compound  symmetry  functional  remark  enthalpy of formation [eV atom⁻¹]
tetragonal WMoSe6  P4mm  AM05  doubtful: it includes the strain energy of another functional's geometry  0.16
trigonal GaInSeTe  P-3m1  r2SCAN+D3(BJ)  -  -0.47